Computed values

the reaction cyclo[CH2CH2CH2CH2CH]* → cyclo[CH2CH2CH2CHCH]* + H* on Mo(111) was studied in harmonic transition-state theory on rev-vdW-DF2 (remark: this method missed its lab check on barriers), where its log₁₀ of the forward rate constant kf (s⁻¹) at 200 °C equals 11.1, its log₁₀ of the forward rate constant kf (s⁻¹) at 300 °C equals 11.5, its log₁₀ of the forward rate constant kf (s⁻¹) at 400 °C equals 11.7 and its log10(k_rev/s⁻¹) at 300 °C, per site at unit coverages equals 5.6.
Within harmonic transition-state theory on rev-vdW-DF2, the reaction Ru(PhEt)(chd)* → Ru(cyclo[CH2CHCHCHCHCH])(PhEt)* + H* on Ru(0001) precovered with 5.0 O per nm² (1.59 nm² cell, PhEt: ethylbenzene, chd: 1,3-cyclohexadiene) (remark: this method missed its lab check on clean surfaces' barriers; may be too fast, as any rise to the separated fragments isn't counted) is found to have a log₁₀ of the forward rate constant kf (s⁻¹) at 200 °C of -1.2, a log₁₀ of the forward rate constant kf (s⁻¹) at 300 °C of 1.3 and a log₁₀ of the forward rate constant kf (s⁻¹) at 400 °C of 3.1.